DFT results

crystal & space group & method & calculated largest E_g near the Fermi energy [eV] & calculated energy separation between the highest filled and lowest empty states [eV] \\
\hline
Cu2ZnSnS4 & I-4 & DD-PBE0 & 0.918 & 0.918 \\